Computed values

ordered CdSe0.5Te0.5 (P3m1), (11-20) surface plane, 8.9 Å film; PET-OMat-S (machine-learned potential); surface energy σ 0.16 J/m^2
Ga2TeSe (P-3m1); PET-OMat-S+D3(BJ) (machine-learned potential); lowest ω_opt(Γ) (< 0 if imaginary) 18.54 1/cm